At the r2SCAN on HSE06 geometries level, Mn on In's site in zinc-blende InP (space group F-43m) (charge -1, spin 5/2, about Td symmetry, nucleus: In with 4 P at 2.54 to 2.57 Å, 4.14 Å from the atom with the most spin, mean of 12 alike) (remark: the isotropic part lacks core polarization; in a test radical the isotropic part was over 25% off the all-electron value) shows a Fermi contact hyperfine parameter a of ¹¹⁵In of 24.5 MHz and an axial hyperfine parameter b for indium-115 (with A∥ = a + 2b) of 0.92 MHz.